{"formula": "ordered Sb₂Se₀.₅S₂.₅", "sg": "Pmn2₁", "case": "carriers: electrons", "xc": "HSE", "least vertical distance from the electrons' band to the next, near its edge, in HSE06, up to 5 eV [eV]": 0.00, "limited density-of-states mass of the electrons in HSE06 [mₑ]": 0.91}
{"formula": "ZnGa₄P₄S", "sg": "R3m", "xc": "HSE", "least vertical distance from the electrons' band to the next, near its edge, in HSE06, up to 5 eV [eV]": 0.10}
{"formula": "Hf₃As₂Se₉", "sg": "P31m", "case": "carriers: electrons", "xc": "HSE", "least vertical distance from the electrons' band to the next, near its edge, in HSE06, up to 5 eV [eV]": 0.34, "limited density-of-states mass of the electrons in HSE06 [mₑ]": 1.19}
{"formula": "cubic spinel AgIn₅S₈", "sg": "F4̄3m", "xc": "HSE", "least vertical distance from the electrons' band to the next, near its edge, in HSE06, up to 5 eV [eV]": 1.26, "limited density-of-states mass of the electrons in HSE06 [mₑ]": 0.14}
{"formula": "Cd2GaF7", "sg": "P21/c", "xc": "HSE", "least vertical distance from the electrons' band to the next, near its edge, in HSE06, up to 5 eV [eV]": 1.58}
{"formula": "VRhGe", "sg": "F4̄3m", "xc": "HSE", "least vertical distance from the electrons' band to the next, near its edge, in HSE06, up to 5 eV [eV]": 0.38}
{"formula": "CaICl", "sg": "C2/m", "xc": "HSE", "least vertical distance from the electrons' band to the next, near its edge, in HSE06, up to 5 eV [eV]": 0.01, "limited density-of-states mass of the electrons in HSE06 [mₑ]": 0.86}
{"formula": "Cu3PSe2S2", "sg": "Pmn21", "xc": "HSE", "least vertical distance from the electrons' band to the next, near its edge, in HSE06, up to 5 eV [eV]": 0.00, "limited density-of-states mass of the electrons in HSE06 [mₑ]": 0.34}